Calculated properties

| compound | space group | case | functional | result |
|---|---|---|---|---|
| FeMnB2 | Pmn21 | - | DFT-PBE | D_calc 6.738 g/cc; mean NN distance 1.976 Å; unit cell dimension a 2.967 Å; b 5.406 Å; c-axis length 4.069 Å; Mn–neighbour distance averaged over the 7 closest atoms 2.166 Å |
| HfZrCN | P3m1 | 3 + 3 superlattice | DFT-PBE | D_calc 9.879 g/cc; mean NN distance 2.282 Å; unit cell dimension a 3.225 Å; c-axis length 16.56 Å; N–neighbour distance averaged over the 6 closest atoms 2.330 Å; C–neighbour distance averaged over the 6 closest atoms 2.307 Å |
| Ga3AlP2SbAs | Cm | superlattice, 3/3 stacking | DFT-r2SCAN | D_calc 4.478 g/cc; mean NN distance 2.416 Å; unit cell dimension a 40.19 Å; b 4.010 Å; c-axis length 6.931 Å; conventional unit-cell parameter β 99.77 ° |
| Pb2TeSe | P4/nmm | - | DFT-PBEsol | D_calc 8.318 g/cc; mean NN distance 3.064 Å; unit cell dimension a 4.444 Å; c-axis length 12.56 Å; Te–neighbour distance averaged over the 6 closest atoms 3.176 Å |